{"compound": "hydrogen-passivated Si0.5Ge0.5(100)-2×1 surface (one H on each dimer atom)", "system": "surface Si atom (bonded to Si and 2 Ge, and to O of the adsorbate; 0.1 Å below the adsorbate-free surface's top heavy atom) beside reacted acetic acid (turned into C2H5O2 (with H from the slab, on Si)), surface coverage 0.82 nm⁻²", "method": "HSE06 ΔSCF on r²SCAN+rVV10 geometries", "remark": "one random arrangement of the alloy; other products may be lower", "Si 2p3/2 XPS binding energy referred to the vacuum level of the surface before adsorption and calibrated to a single measured peak [eV]": 104.83, "XPS chemical shift of Si 2p3/2 from the substrate component [eV]": 0.83}
{"compound": "bare β-Si3N4(0001)", "system": "surface Si atom (bonded to 3 N, and to Cl of the adsorbate; 0.3 Å below the adsorbate-free surface's top heavy atom; one of 3 alike) beside intact adsorbed HfCl4, coverage 0.67 per nm²", "method": "PBEsol ΔSCF on r²SCAN+rVV10 geometries", "remark": "its lab check passed, but had no case like this; the surface is metastable, as it has a lower form; partly dissociated, with a bond stretched by over 18%", "Si 2p3/2 XPS binding energy referred to the vacuum level of the surface before adsorption and calibrated to a single measured peak [eV]": 107.46, "XPS chemical shift of Si 2p3/2 from the substrate component [eV]": 0.74}
{"compound": "amorphous HfO2 with 6.7 OH per nm²", "system": "Si atom (bonded to 3 C and Cl) of intact adsorbed SiMe3Cl, coverage 0.84 per nm²", "method": "HSE06 ΔSCF on r²SCAN+rVV10 geometries", "remark": "its lab check passed, but had no case like this; one small patch, and a learned potential made the glass", "Si 2p3/2 XPS binding energy referred to the vacuum level of the surface before adsorption and calibrated to a single measured peak [eV]": 106.27}
{"compound": "bare Cu(111)", "system": "Si atom (in C2H6ClSi; bonded to 2 C and Cl, and to 3 Cu of the surface) of reacted SiMe2Cl2 (split into C2H6ClSi (on Cu) and Cl (on Cu)), coverage 1.14 per nm²", "method": "RPBE ΔSCF on r²SCAN+rVV10 geometries", "remark": "its lab check passed, but had no case like this; other products may be lower", "Si 2p3/2 core-level binding energy relative to E_F (calibrated against one experimental peak) [eV]": 100.37}
{"compound": "a-SiO2 with OH coverage of 4.1 nm⁻²", "system": "surface Si atom (bonded to 4 O, and to O of the adsorbate; 1.5 Å below the adsorbate-free surface's top heavy atom) beside intact adsorbed AlMe2(OiPr), surface coverage 0.69 nm⁻²", "method": "PBEsol ΔSCF on r²SCAN+rVV10 geometries", "remark": "its lab check passed, but had no case like this; one small patch, and a learned potential made the glass; the surface is metastable, as it has a lower form; at best metastable, as a reacted form is lower", "Si 2p3/2 XPS binding energy referred to the vacuum level of the surface before adsorption and calibrated to a single measured peak [eV]": 109.00, "XPS chemical shift of Si 2p3/2 from the substrate component [eV]": 0.42}
{"compound": "(110) face of silicon whose topmost atoms each carry a single hydrogen atom", "system": "surface Si atom (bonded to 3 Si, and to O of the adsorbate; level with the adsorbate-free surface's top heavy atom) beside reacted acetic acid (turned into C2H5O2 (with H from the slab, on Si)), surface coverage 0.80 nm⁻²", "method": "PBEsol ΔSCF on r²SCAN+rVV10 geometries", "remark": "other products may be lower", "Si 2p3/2 XPS binding energy referred to the vacuum level of the surface before adsorption and calibrated to a single measured peak [eV]": 104.74, "XPS chemical shift of Si 2p3/2 from the substrate component [eV]": 0.72}
{"compound": "Ir(111)-(2×2)-O (θ = 1/4, fcc sites)", "system": "Si atom (bonded to 3 C and Cl) of intact adsorbed SiMe3Cl, surface coverage 0.98 nm⁻²", "method": "RPBE ΔSCF on r²SCAN+rVV10 geometries", "remark": "its lab check passed, but had no case like this; at best metastable, as a reacted form is lower", "Si 2p3/2 core-level binding energy relative to E_F (calibrated against one experimental peak) [eV]": 100.90}
{"compound": "CoSi2(111) (bare, Si-Co-Si termination)", "system": "surface Si atom (bonded to 4 Co and 2 Si, and to O of the adsorbate; 1.3 Å below the adsorbate-free surface's top heavy atom; one of 2 alike) beside reacted O2 (split into 2 × O (on Si)), surface coverage 0.91 nm⁻²", "method": "PBEsol ΔSCF on r²SCAN+rVV10 geometries", "remark": "its lab check passed, but had no case like this; other products may be lower", "Si 2p3/2 core-level binding energy relative to E_F (calibrated against one experimental peak) [eV]": 100.20, "XPS chemical shift of Si 2p3/2 from the substrate component [eV]": 0.63}
{"compound": "bare NiSi (010) substrate (Pnma axes, b < a, c)", "system": "surface Si atom (bonded to 4 Ni and Si, and to F of the adsorbate; 0.1 Å above the adsorbate-free surface's top heavy atom; one of 2 alike) beside reacted WF6 (split into F5W (on Si) and F (on Si)), surface coverage 0.89 nm⁻²", "method": "RPBE ΔSCF on r²SCAN+rVV10 geometries", "remark": "its lab check passed, but had no case like this; the thin slab distorts; the surface is metastable, as it has a lower form; other products may be lower", "Si 2p3/2 core-level binding energy relative to E_F (calibrated against one experimental peak) [eV]": 100.08, "XPS chemical shift of Si 2p3/2 from the substrate component [eV]": 0.40}
{"compound": "clean C54-TiSi2(001)", "system": "surface Si atom (bonded to 2 Si and 4 Ti, and to C of the adsorbate; level with the adsorbate-free surface's top heavy atom) beside intact adsorbed HCOOH, surface coverage 0.64 nm⁻²", "method": "PBEsol ΔSCF on r²SCAN+rVV10 geometries", "remark": "its lab check passed, but had no case like this; the thin slab distorts; the surface is metastable, as it has a lower form", "Si 2p3/2 core-level binding energy relative to E_F (calibrated against one experimental peak) [eV]": 99.45, "XPS chemical shift of Si 2p3/2 from the substrate component [eV]": 0.29}
{"compound": "bare Mo(110) surface", "system": "Si atom (bonded to 3 H, and to 3 Mo of the surface) of intact adsorbed Si2H6, surface coverage 0.89 nm⁻²", "method": "PBEsol ΔSCF on r²SCAN+rVV10 geometries", "remark": "its lab check passed, but had no case like this; partly dissociated, with a bond stretched by over 18%; at best metastable, as a reacted form is lower", "Si 2p3/2 core-level binding energy relative to E_F (calibrated against one experimental peak) [eV]": 99.92}
{"compound": "(0001)-oriented α-Al2O3 with its surface hydroxylated to 15.3 bridging OH per nm²", "system": "Si atom (in C8H11O2Si; bonded to 2 O and C, and to O of the surface) of the adsorbed product of the step O-H* + SiPh(OMe)3 → O-SiPh(OMe)2* + MeOH, surface coverage 0.73 nm⁻²", "method": "r²SCAN ΔSCF on r²SCAN+rVV10 geometries", "remark": "its lab check passed, but had no case like this; the product may have lower forms", "Si 2p3/2 XPS binding energy referred to the vacuum level of the surface before adsorption and calibrated to a single measured peak [eV]": 106.31}
{"compound": "bare cubic TaN(100), distorted", "system": "Si atom (bonded to 3 C and Cl) of intact adsorbed SiMe3Cl, coverage 0.65 per nm²", "method": "PBEsol ΔSCF on r²SCAN+rVV10 geometries", "remark": "its lab check passed, but had no case like this; the thin slab distorts; the surface is metastable, as it has a lower form; the slab is probably too thin, so it may be 0.4 eV off; at best metastable, as a reacted form is lower; the hole is probably overscreened in this small cell", "Si 2p3/2 core-level binding energy relative to E_F (calibrated against one experimental peak) [eV]": 102.26}
{"compound": "(10-10) surface of AlN with one NH2 group bound to each outermost aluminum atom and one hydrogen atom to each outermost nitrogen atom", "system": "Si atom (in C3H9Si; bonded to 3 C, and to N of the surface) of the adsorbed product of the step N-H* + SiMe3(NMe2) → N-SiMe3* + HNMe2, surface coverage 1.08 nm⁻²", "method": "PBEsol ΔSCF on r²SCAN+rVV10 geometries", "remark": "its lab check passed, but had no case like this; the product may have lower forms", "Si 2p3/2 XPS binding energy referred to the vacuum level of the surface before adsorption and calibrated to a single measured peak [eV]": 104.59}
{"compound": "clean RuAl(110) surface", "system": "Si atom (in H4NSi3; bonded to H and N, and to 2 Ru and 2 Al of the surface) of reacted trisilylamine (split into H4NSi3 (on Al and Ru) and 5 × H (on Ru)), surface coverage 1.00 nm⁻²", "method": "r²SCAN ΔSCF on r²SCAN+rVV10 geometries", "remark": "its lab check passed, but had no case like this; other products may be lower", "Si 2p3/2 core-level binding energy relative to E_F (calibrated against one experimental peak) [eV]": 99.44}
{"compound": "hydroxylated monoclinic ZrO2(-111), with 4.5 bridging OH per nm²", "system": "Si atom (in Cl2HSi; bonded to H and 2 Cl, and to 2 O of the surface) of reacted SiHCl3 (split into Cl2HSi (on O and Zr) and Cl (on Zr)), coverage 0.75 per nm²", "method": "r²SCAN ΔSCF on r²SCAN+rVV10 geometries", "remark": "its lab check passed, but had no case like this; other products may be lower", "Si 2p3/2 XPS binding energy referred to the vacuum level of the surface before adsorption and calibrated to a single measured peak [eV]": 107.05}